Simulation summary

With r²SCAN, we obtain for SrInVO4 [I4mm] (at 5 GPa) (remark: doubtful: the cells may be in different spin or electronic states, so their differences needn't come from the stated change) a lattice parameter a of 3.763 Å, a unit-cell parameter c of 12.46 Å, a ρ_calc of 5.972 g/cm3, a mean nearest-neighbour distance of 2.048 Å, a d_min(In–first shell) of 2.370 Å and a maximum distance from In to its first-shell neighbors of 2.703 Å. With PBEsol, we obtain for zinc blende gallium antimonide (biaxial ε_∥ = +1.5%, (001) plane) an average volume per atom of 29 Å^3/atom.